{"compound": "Ag₂Hf₃", "space_group": "I4/mmm, No. 139", "method": "MACE-MPA-0 (machine-learned potential)", "volume [Å³/atom]": 20.2}
{"compound": "MoBaF₆", "space_group": "R3̄m, No. 166", "system": "(112̄0) surface plane, 7.5 Å thick layer", "method": "HSE06", "largest spin moment on one atom [μB]": 1.244}
{"compound": "NiYGe₂", "space_group": "Cmcm, No. 63", "system": "(001) surface plane, 4.1 Å thick layer", "method": "r2SCAN", "mean distance to the nearest neighbour [Å]": 2.519, "distance between the film's outermost nuclei [Å]": 2.223, "shortest distance between two atoms [Å]": 2.376}
{"compound": "Ta8Ni", "space_group": "I4/mmm", "method": "PBEsol", "density of states within about 0.2 eV of the Fermi level [states/eV per atom]": 0.868, "shear modulus (Hill average) [GPa]": 72.34, "Young's modulus (Hill average) [GPa]": 194.6, "elastic constant C11 [GPa]": 297.9, "elastic constant C12 [GPa]": 166.4, "elastic constant C13 [GPa]": 167.4}
{"compound": "SnGe2Si3N8", "space_group": "Imm2", "system": "C substituting for N (next to 2 Ge and 2 Si), 1 in 16", "method": "r2SCAN", "remark": "doubtful", "net spin moment of the cell [μB]": 0.500, "largest spin moment on one atom [μB]": 0.167}
{"compound": "MgBa₂F₆", "space_group": "I4/mmm, No. 139", "system": "(100) surface plane, 6.0 Å thick layer", "method": "optPBE-vdW", "electron affinity [eV]": 2.28}
{"compound": "PdLaP", "space_group": "P6₃/mmc, No. 194", "system": "substitutional platinum on the palladium site, 1/8 substitution", "method": "HSEsol+SOC", "remark": "doubtful", "density of states within about 0.4 eV of the Fermi level [states/eV per atom]": 0.211}
{"compound": "IrRhPd", "space_group": "P-3m1", "system": "(10-10) surface, 9.4 Å film", "method": "r2SCAN", "density of states within about 0.2 eV of the Fermi level [states/eV per atom]": 1.377}
{"compound": "GdB₂", "system": "thin film exposing the (112̄0) face, around 8 Å in thickness", "method": "r2SCAN", "density of states within about 0.2 eV of the Fermi level [states/eV per atom]": 0.401, "spin polarisation near the Fermi level [%]": -11.57, "largest spin moment on one atom [μB]": 7.172}
{"compound": "ScY₅N₆", "space_group": "C2/m, No. 12", "system": "(010) surface plane, 5.1 Å thick layer", "method": "HSE06", "remark": "doubtful: the k-mesh, or the interpolation on it, may be too coarse", "theoretical band gap [eV]": 0.15}
{"compound": "GaAu₂Sb", "space_group": "I4̄2d, No. 122", "method": "rMS-RPBEl", "remark": "doubtful: it includes the strain energy of another functional's geometry", "energy of formation [eV/atom]": -0.09}
{"compound": "L12 Cu₃Pt", "method": "SCAN", "density of states within about 0.4 eV of the Fermi level [states/eV per atom]": 0.448}